Relaxed structures from a DFT study of interstitial O near the interface of ZrO2/SiO2 on Si(001)

They can include metastable forms and reference structures, such as a clean host or a free molecule. Learned potentials proposed many of the starting structures, and made any amorphous part.

A periodic cell (H8O261Si244Zr66), relaxed in HSE06:
579
Lattice="10.8885 10.8885 0 -10.8885 10.8885 0 1.0815 -0.3679 38.1182" pbc="T T T"
O -2.577 8.121 0.227
O -8.043 13.622 0.169
O 2.846 13.621 0.17
O -2.579 19.009 0.228
Si -1.434 9.273 0.283
Si -6.864 14.742 0.298
Si 4.025 14.742 0.299
Si -1.434 20.16 0.285
Si 1.589 1.732 0.43
Si 1.998 7.057 0.389
Si -6.798 9.395 0.441
Si 4.094 9.395 0.446
Si 1.589 12.62 0.43
Si 1.995 17.944 0.388
Si -3.693 6.979 0.511
Si -3.694 17.867 0.513
Si -1.72 3.58 0.636
Si -3.39 12.692 0.589
Si 7.499 12.69 0.593
Si -1.721 14.47 0.634
Si 0.235 8.153 1.562
Si -8.072 10.949 1.637
Si 2.817 10.949 1.64
Si 0.234 19.04 1.564
Si 3.018 5.465 1.73
Si -2.418 10.913 1.728
Si 8.471 10.91 1.734
Si -5.226 13.674 1.673
Si 5.662 13.674 1.675
Si 3.017 16.353 1.73
Si -2.589 5.393 1.818
Si -5.266 8.199 1.757
Si 5.623 8.198 1.763
Si -2.59 16.281 1.819
Si 0.093 2.766 1.867
Si 0.092 13.655 1.865
Si -1.114 6.803 3.011
Si -9.375 9.542 3.013
Si 1.514 9.542 3.015
Si -6.63 12.276 2.991
Si 4.258 12.276 2.995
Si -1.115 17.691 3.013
Si 1.548 4.166 3.078
Si -6.561 6.81 3.137
Si 4.328 6.807 3.141
Si -3.871 9.583 3.055
Si 7.02 9.579 3.063
Si 1.545 15.055 3.078
Si -1.117 1.301 3.207
Si -3.978 4.117 3.173
Si -1.119 12.19 3.204
Si -3.979 15.004 3.172
Si -2.553 2.718 4.449
Si 2.915 2.749 4.39
Si -7.992 8.2 4.398
Si -2.5 8.18 4.376
Si 2.897 8.198 4.399
Si -5.275 10.925 4.394
Si 5.615 10.925 4.398
Si -2.556 13.605 4.449
Si 2.911 13.639 4.39
Si -2.498 19.061 4.386
Si -5.261 5.479 4.548
Si 0.201 5.497 4.451
Si -10.646 10.845 4.51
Si 0.238 10.845 4.508
Si 0.198 16.384 4.453
Si 5.627 5.474 4.551
Si 1.592 1.383 5.798
Si -1.171 4.105 5.783
Si 4.235 4.09 5.818
Si 7.04 6.845 5.817
Si -3.85 6.858 5.807
Si 1.552 6.854 5.793
Si -1.174 9.508 5.806
Si 9.72 9.508 5.809
Si -6.621 9.558 5.771
Si 4.267 9.554 5.773
Si -3.927 12.261 5.79
Si 1.583 12.273 5.796
Si 6.965 12.265 5.791
Si -1.175 14.991 5.784
Si 4.231 14.985 5.812
Si 1.55 17.745 5.791
Si 0.2 2.741 7.141
Si -5.249 8.208 7.148
Si 5.642 8.201 7.149
Si -2.55 10.895 7.124
Si 8.345 10.899 7.124
Si 0.19 13.629 7.144
Si 5.617 13.635 7.145
Si 2.889 16.374 7.148
Si -2.511 5.478 7.16
Si 2.894 5.481 7.151
Si 0.185 8.168 7.173
Si -7.953 10.92 7.173
Si 2.927 10.919 7.165
Si -5.269 13.624 7.155
Si -2.515 16.347 7.178
Si 0.19 19.058 7.179
Si -1.189 1.379 8.48
Si -3.913 4.125 8.481
Si 1.544 4.125 8.507
Si -6.62 6.831 8.5
Si 4.277 6.82 8.505
Si -9.336 9.545 8.51
Si 1.545 9.542 8.502
Si -3.884 9.559 8.517
Si 7.006 9.561 8.51
Si -6.593 12.278 8.544
Si -1.202 12.263 8.483
Si 4.284 12.286 8.524
Si -3.909 14.979 8.511
Si 1.535 15.02 8.501
Si -1.164 17.707 8.55
Si -1.161 6.82 8.552
Si -2.553 2.767 9.821
Si 0.136 10.879 9.83
Si 11.038 10.884 9.839
Si 2.926 13.689 9.846
Si 2.934 2.796 9.859
Si -5.265 5.471 9.865
Si 0.197 5.456 9.904
Si 5.63 5.454 9.877
Si -7.963 8.197 9.877
Si -2.545 8.188 9.891
Si 2.924 8.194 9.861
Si 8.345 8.191 9.888
Si -5.216 10.921 9.893
Si 5.665 10.934 9.864
Si -2.564 13.606 9.874
Si 0.186 16.345 9.905
Si 1.54 1.39 11.092
Si 1.521 12.284 11.07
Si -1.218 4.098 11.211
Si -3.921 6.826 11.234
Si 1.572 6.835 11.239
Si 6.974 6.822 11.231
Si -6.554 9.539 11.223
Si 4.32 9.555 11.191
Si 6.988 12.336 11.22
Si -1.226 14.985 11.216
Si 1.549 17.735 11.241
Si 4.296 4.12 11.295
Si -1.208 9.551 11.275
Si 9.674 9.563 11.271
Si -3.886 12.259 11.312
Si 4.281 15.029 11.271
Si -7.947 10.98 12.422
Si 2.918 10.985 12.391
Si 0.154 2.663 12.457
Si 0.149 13.552 12.454
Si -2.572 5.471 12.589
Si 2.954 5.534 12.639
Si 0.19 8.184 12.587
Si 5.645 8.19 12.614
Si 8.291 10.97 12.602
Si 5.646 13.659 12.646
Si -2.571 16.357 12.602
Si 2.935 16.428 12.625
Si 0.181 19.085 12.611
Si -5.224 8.183 12.659
Si -2.578 10.859 12.718
Si -5.238 13.631 12.687
Si 1.515 4.053 13.73
Si 1.509 14.944 13.725
Si -9.239 9.61 13.773
Si 1.632 9.617 13.751
Si -1.18 6.826 13.945
Si 9.762 12.212 13.945
Si 4.202 12.267 13.882
Si 6.845 9.716 13.982
Si -6.642 12.21 13.95
Si -1.125 12.219 13.952
Si 6.994 15.014 14.04
Si -1.159 17.682 13.96
Si -6.648 6.919 14.079
Si 4.254 6.944 14.081
Si -3.894 15.018 14.056
Si -3.898 9.484 14.174
Si 2.588 2.52 15.1
Si 0.021 5.189 15.081
O 7.897 9.186 15.139
Si 2.589 13.431 15.082
Si 0.037 16.056 15.091
Si 0.534 0.172 15.202
Si -2.182 2.969 15.209
Si -7.615 8.78 15.234
Si 3.249 8.805 15.221
Si -5.806 10.412 15.244
Si 4.989 10.499 15.186
Si 0.542 11.083 15.187
Si -2.183 13.859 15.224
Si -5.045 5.758 15.35
Si 5.869 5.79 15.354
Si -2.661 7.848 15.496
O 1.517 1.406 15.631
O 1.542 12.297 15.614
Si -2.504 18.619 15.642
O -1.076 4.097 15.677
O -1.071 14.979 15.698
O -3.844 6.771 15.786
O 7.075 6.794 15.792
H 0.797 5.814 16.174
H 0.813 16.678 16.185
O 3.033 3.329 16.437
O 3.066 14.182 16.441
O 0.314 10.269 16.595
H -5.53 10.839 16.645
H 5.379 10.908 16.565
O -2.72 13.094 16.564
O 8.173 13.094 16.55
O 0.327 21.115 16.606
O 2.486 8.68 16.698
O 2.513 19.546 16.712
O 5.163 5.41 16.771
O 5.153 16.258 16.772
O -1.994 8.088 16.988
O -1.876 18.812 17.12
Si 1.281 9.372 17.56
Si 1.325 20.257 17.578
Si 2.597 3.408 17.991
O -0.857 5.927 18.048
Si 2.634 14.214 17.998
O 6.503 14.413 17.992
O -4.38 14.451 17.986
O 1.086 4.024 18.126
Si -3.002 13.607 18.073
Si 7.896 13.596 18.061
Si 5.342 4.661 18.182
Si -1.106 7.516 18.233
O 0.333 8.251 18.23
O 1.115 14.79 18.154
Si 5.343 15.514 18.184
O -0.687 16.757 18.153
O 0.43 19.14 18.33
Si -0.965 18.329 18.357
O -1.632 3.477 18.527
O 2.715 12.732 18.612
O -8.22 12.824 18.622
O -1.626 14.344 18.552
O 3.846 4.224 18.655
Si -0.375 4.513 18.694
O 1.954 10.241 18.746
O -8.87 10.293 18.708
O 3.86 15.05 18.673
Si -0.314 15.305 18.755
O -3.397 12.394 19.039
O 7.539 12.373 19.031
O -4.946 5.562 19.362
O 5.946 5.581 19.372
Si 2.081 11.622 19.582
Si -8.801 11.665 19.563
O -1.856 7.77 19.676
O -1.763 18.586 19.764
O 0.58 1.248 19.955
O 0.592 12.149 19.981
O -4.217 10.101 20.056
O 6.695 10.085 20.064
O -0.169 4.741 20.271
Si -3.332 11.447 20.333
Si 7.573 11.439 20.335
O -0.115 15.506 20.335
O -1.741 11.142 20.529
O 9.156 11.129 20.566
Si -4.506 5.196 20.88
O -7.923 11.491 20.904
O 2.955 11.451 20.926
Si -4.501 16.089 20.886
Si -0.459 1.024 21.146
Si -0.473 11.905 21.149
O -3.06 4.547 21.158
O -3.048 15.453 21.163
Si -1.677 7.999 21.278
Zr -4.898 8.814 21.373
Zr 6.002 8.806 21.381
Si -1.652 18.867 21.355
O -5.588 15.047 21.522
O 5.289 15.056 21.525
O -4.519 6.664 21.583
O 6.367 6.658 21.605
O -0.5 8.946 21.666
O -3.794 12.108 21.726
O 7.087 12.11 21.715
O -0.521 19.862 21.749
O 3.279 5.766 21.771
O 3.255 16.651 21.778
Zr -1.16 4.469 21.891
Zr -1.165 15.331 21.929
O -0.831 2.41 21.966
O -6.738 8.233 21.969
O 4.159 8.238 21.99
O -0.854 13.275 21.992
O -1.558 6.591 22.128
O 7.867 8.55 22.116
O -3.022 8.577 22.087
O 2.866 3.161 22.237
O -1.523 17.466 22.208
Si 3.912 4.371 22.287
O 1.567 7.682 22.259
O 2.867 14.04 22.25
Si 3.902 15.26 22.292
O 1.56 18.585 22.272
O 0.231 0.301 22.425
O 0.188 11.161 22.43
Si 3.036 7.186 22.486
Si 3.029 18.08 22.484
O -5.482 10.277 22.669
O 5.414 10.273 22.67
Zr -7.739 11.933 22.823
Zr 3.148 11.921 22.842
O 0.405 4.803 23.239
Zr 0.706 9.22 23.216
Zr 0.722 20.131 23.25
O 0.399 15.678 23.26
Zr -3.298 6.641 23.409
O -8.267 9.973 23.377
O 2.602 9.957 23.381
Zr -3.305 17.517 23.438
Zr -4.294 11.752 23.621
Zr 6.599 11.754 23.615
O -6.002 12.82 23.676
O 4.894 12.821 23.675
O 1.631 1.831 23.841
O 1.616 12.705 23.832
O 3.872 4.589 23.942
O -4.408 5.028 23.947
O 3.869 15.48 23.945
O -2.023 4.883 24.023
O -4.415 15.902 23.957
Zr -0.433 1.556 24.055
O -4.992 7.621 24.149
Zr -0.442 12.425 24.068
O -2.464 12.886 24.119
O 8.432 12.895 24.1
O -2.029 15.756 24.058
O 3.361 18.101 24.149
O 3.357 7.204 24.152
O 5.894 7.613 24.169
Zr -6.433 9.212 24.246
Zr 4.453 9.206 24.241
Zr 1.866 3.841 24.262
Zr 1.864 14.717 24.271
Zr -0.456 6.03 24.836
O 0.585 7.835 24.783
Zr -0.455 16.924 24.839
O 0.588 18.731 24.8
O -2.155 7.45 24.877
O -0.239 10.615 24.856
O 10.659 10.635 24.853
O -2.159 18.337 24.895
O -4.641 10.165 24.995
O 6.245 10.168 24.995
Zr 5.039 5.93 25.119
Zr 7.526 14.517 25.147
Zr 5.044 16.826 25.107
O -7.159 11.203 25.217
O 3.724 11.207 25.196
Zr -3.371 14.509 25.164
O 0.124 3.079 25.362
O 0.129 13.952 25.372
O 1.386 5.486 25.566
O -4.31 12.578 25.635
O 6.594 12.582 25.627
O 1.388 16.374 25.567
Zr -6.35 13.082 25.831
Zr 4.552 13.085 25.825
O 2.723 3.032 26.007
O 2.729 13.907 26.007
Zr 2.149 7.317 26.145
O -7.168 8.765 26.15
O 3.719 8.766 26.145
O -5.293 14.903 26.077
O 5.605 14.907 26.061
Zr 2.154 18.203 26.15
O -4.18 6.281 26.459
O 6.711 6.272 26.465
O 3.76 6.031 26.648
O -2.278 9.77 26.638
O 8.62 9.772 26.639
O 3.767 16.916 26.644
O -1.097 6.009 26.712
O -1.091 16.897 26.72
Zr -2.576 7.589 26.889
Zr 8.315 7.587 26.901
Zr -0.358 10.42 26.925
Zr 10.536 10.431 26.925
Zr -4.069 10.661 26.878
Zr 6.826 10.66 26.872
O 1.488 0.79 27.012
O -2.885 3.758 27.046
O 1.297 9.131 27.015
Zr 3.042 10.469 27.038
O 1.482 11.671 27.008
O 1.297 20.023 27.021
Zr -7.846 10.467 27.05
O -2.889 14.641 27.06
O -0.94 1.47 27.175
O -0.946 12.349 27.177
Zr 0.952 2.733 27.268
Zr 0.951 13.613 27.274
O -6.166 11.793 27.481
O 4.727 11.786 27.466
O -4.389 8.843 27.705
O 6.507 8.842 27.704
Zr -4.374 4.919 28.024
Zr -4.375 15.806 28.037
O -0.895 7.953 28.135
O -0.898 18.836 28.148
O 1.903 6.873 28.197
O 1.911 17.763 28.2
O -0.484 3.934 28.334
O -3.614 12.031 28.317
O 7.276 12.036 28.31
O -0.485 14.815 28.338
O 2.262 3.766 28.462
Zr 8.904 13.386 28.549
O 2.263 14.652 28.46
Zr -1.985 13.379 28.554
O -5.965 14.572 28.622
O 4.927 14.566 28.603
Zr 3.375 16.358 28.646
Zr 3.372 5.473 28.65
O -2.845 6.19 28.677
O -2.845 17.075 28.686
Zr -0.915 5.883 28.883
Zr -0.913 16.765 28.889
O -5.669 6.399 28.993
O 5.217 6.404 28.995
O -8.079 9.686 29.032
O 2.811 9.687 29.022
O -0.254 10.34 29.025
O 10.634 10.342 29.021
Zr 0.848 8.524 29.133
Zr 0.845 19.411 29.136
Zr -5.276 12.773 29.359
Zr 5.615 12.773 29.354
O 0.895 1.885 29.536
Zr -5.099 8.334 29.549
Zr 5.789 8.339 29.547
O 0.897 12.77 29.532
O -3.578 14.347 29.571
O 7.311 14.353 29.564
O -5.471 10.501 29.818
O 5.417 10.503 29.814
O -7.153 12.405 30.046
O 3.736 12.405 30.038
O 0.166 6.968 30.265
O 0.173 17.849 30.268
Zr 2.348 2.968 30.367
O -1.636 12.745 30.445
O 9.248 12.747 30.44
Zr 2.349 13.855 30.366
O 2.872 5.112 30.528
O 2.88 15.995 30.526
O -3.492 8.231 30.553
O 7.395 8.234 30.553
Zr -7.266 10.369 30.686
Zr 3.619 10.369 30.681
Zr 0.005 11.376 30.757
Zr 10.892 11.377 30.757
O -1.326 4.639 30.934
O -1.327 15.526 30.937
O 0.938 9.373 31.047
O 0.926 20.26 31.049
O -6.438 8.494 31.079
O 4.448 8.497 31.076
O -5.03 13.384 31.426
O 5.858 13.388 31.42
Zr -2.96 14.138 31.578
Zr 7.929 14.14 31.573
O 1.954 0.873 31.779
O 1.958 11.765 31.777
O 1.073 3.691 31.86
O 1.073 14.58 31.857
Si -3.168 8.424 32.122
Si 7.72 8.425 32.122
O 3.53 3.405 32.227
Si -0.293 4.505 32.156
O 3.53 14.291 32.228
Si -0.293 15.392 32.157
O -3.804 4.941 32.267
Zr 0.284 7.897 32.327
O -3.805 15.828 32.27
Zr 0.282 18.783 32.329
O 2.431 7.224 32.438
O -1.704 7.874 32.38
O 2.432 18.111 32.438
O -1.705 18.761 32.38
O -3.422 9.966 32.508
O 7.467 9.967 32.509
O -1.002 10.977 32.461
O 9.884 10.983 32.461
Zr 2.533 5.195 32.645
Zr 2.533 16.082 32.644
Si -6.051 13.494 32.691
Si 4.841 13.494 32.69
O 0.358 5.836 32.782
O -3.052 12.608 32.817
O 7.833 12.611 32.814
O 0.358 16.722 32.785
O -4.355 7.598 32.945
O 6.532 7.599 32.944
O -7.682 9.854 32.881
O 3.207 9.855 32.878
Si -2.469 11.143 33.114
Si 8.418 11.146 33.114
O -6.635 12.021 33.067
O 4.259 12.02 33.065
O 4.755 5.963 33.159
Zr -6.808 7.974 33.159
Zr 4.08 7.977 33.158
Si -8.144 11.379 33.166
Si 2.749 11.381 33.164
O 4.756 16.85 33.159
O -1.091 3.612 33.285
Si -4.488 5.952 33.288
Si 6.399 5.953 33.289
O -1.089 14.498 33.286
O -5.455 14.199 34.036
O 5.436 14.199 34.035
O 0.301 8.724 34.13
O 0.299 19.613 34.131
O 1.924 0.795 34.489
O 1.926 11.687 34.485
O 2.434 5.233 34.604
O 2.435 16.119 34.602
O -3.68 5.843 34.699
O -2.617 10.968 34.737
O 8.271 10.971 34.736
O -3.683 16.734 34.701
Si -0.887 3.448 34.937
Si -0.887 14.335 34.938
O 3.42 7.635 35.009
O 3.42 18.521 35.01
O 0.633 2.889 35.292
O 0.634 13.778 35.294
O -1.623 7.466 35.444
O -1.624 18.354 35.445
O 3.492 2.53 35.526
O -1.245 4.914 35.504
O -2.079 13.399 35.454
O 3.493 13.42 35.526
O 8.808 13.402 35.453
O -1.248 15.801 35.504
Si 1.963 1.948 35.636
Si 2.445 6.477 35.634
Si -0.135 8.147 35.564
Si 1.964 12.838 35.635
Si -5.773 13.68 35.562
Si 5.117 13.681 35.562
Si 2.444 17.362 35.633
Si -0.136 19.034 35.565
Si -2.395 6.062 35.676
O -4.677 12.466 35.703
O 6.213 12.467 35.706
Si -2.397 16.951 35.677
Si -3.066 12.141 35.751
Si 7.824 12.144 35.753
O 0.943 7.003 35.928
O 0.941 17.888 35.925
O -0.091 9.224 36.807
O -5.455 14.678 36.814
O 5.433 14.679 36.815
O -0.09 20.11 36.809
O 1.877 1.247 37.094
O 2.87 5.908 37.096
O 1.88 12.134 37.093
O 2.867 16.794 37.096
O -3.028 6.007 37.169
O -3.03 16.895 37.171
H -5.073 9.601 37.347
O -2.738 11.688 37.255
O 8.154 11.689 37.257
H -0.162 3.634 37.423
H 5.821 9.602 37.355
H -0.161 14.528 37.422
O -6.803 7.899 38.087
O 4.09 7.9 38.089
